HSE06 predicts that Sr3Ge7Si5O27 in P1, #1 has a formation enthalpy of -2.38 eV per atom.
r2SCAN gives ZnBeO2 in I-42d, #122 a formation enthalpy of -2.26 eV per atom.